According to PBEsol, the (001) surface of KInS [Cmcm] (12.0 Å film) has an ionization energy of 3.7 eV.

At the MS1 level, a (11-20)-oriented film of Ti2InN (slab thickness of about 9 Å, surface indexed in the ordered cell) shows a DOS near EF (about ±0.2 eV) of 0.512 states/eV per atom.

According to LDA, a neutral Ni_Ir center (8-fold site) in Ir2RhNiAl4 [P4mm] (32-atom simulation cell, with respect to the elemental phases) (remark: doubtful: it includes the strain energy of another functional's geometry) has a defect formation energy of 0.8 eV.

At the PBEsol level, a (11-20) slab of MgAgCl3 [R-3] (13.0 Å thick layer) shows an electron affinity (EA) of 4.1 eV.

At the PBEsol level, Mg3Y [Pm-3m] (remark: doubtful) shows a DOS near EF (about ±0.4 eV) of 0.802 states/eV per atom.

At the PBEsol level, a (100) slab of Na2MgSnSe4 [I-4] (6.9 Å thick layer) shows an ionization energy of 5.7 eV.

At the r²SCAN+SOC level, W16Ge4GaSi27 [I4mm] shows a DOS near EF (about ±0.4 eV) of 0.161 states/eV per atom.

At the rev-vdW-DF2 level, As9Se4S2 [P-1] (remark: doubtful: the cells may differ in a second way, such as a distortion that only some of them made, so their differences needn't come from the stated change) shows an average volume per atom of 22 Å³/atom.

At the r2SCAN level, a Hf_Ta center in A15 Ta3Au [Pm-3n] (sublattice concentration 1/24) shows an energy of substitution of -0.4 eV.

According to PBEsol, a neutral Sn_Ir center in Sc3Ir2NiSn3 [P31m] (supercell size: 27 atoms) has a DOS near EF (about ±0.4 eV) of 0.370 states/eV per atom.

At the LAK level, ZrTiSi [P31m] shows a DOS near EF (about ±0.4 eV) of 0.628 states/eV per atom.

At the MACE-MPA-0 (machine-learned potential) level, an O_N center in Zr4PN2 [Cmcm] (sublattice concentration 1/8) shows an energy of substitution of -1.7 eV.

At the LDA level, a (110)-oriented film of AuCu2Zn (thickness ≈ 9 Å, indexed as {101} in the underlying tetragonal cell) (remark: doubtful) shows a DOS near EF (about ±0.2 eV) of 0.310 states/eV per atom.

At the r2SCAN level, a neutral V_Al center (site 4 of 4) in InGa2Al4N7 [R3m] (supercell size: 42 atoms) (remark: doubtful: the moment doesn't fit the electron count, so bands are partly filled on this k-mesh) shows a M_tot per cell of 2.75 μB and a largest atomic spin magnetic moment of 0.651 μB.

At the SOGGA level, a (100) slab of MoAl [P4/nmm] (9.6 Å thick layer) shows a work function φ of 4.1 eV.

At the PBEsol level, a (001)-oriented film of Sr3Au2Ge2 (slab thickness of about 14 Å, surface indexed in the ordered cell) shows a theoretical band gap of 0.0 eV.